Compound & Symmetry & Functional & Average volume per atom [Å3/atom] \\
\hline
MoN2 & Fd-3m & rSCAN & 25 \\